With PBE, we obtain for Ag$_3$Cu$_3$Sn$_2$ (Pm) a volume of 17.3 Å^3/atom.
With CHGNet 0.3.0 (machine-learned potential), we obtain for 4H-Ge ((0001) plane strained biaxially by +4.5%) a total energy per atom referenced to zero strain of 7.754 meV/atom and a mean biaxial stress (tension positive) of 1.185 GPa.
With PBE, we obtain for Ta3VO8 (P2/m) (-2% biaxial strain in the (001) plane) (remark: doubtful) a total energy per atom referenced to zero strain of 7.249 meV/atom.
Calculations on SnGeN2 (P-6m2) (on the lattice of ZnGeN2) with rev-vdW-DF2 yield a calculated energy band gap of 0.00 eV.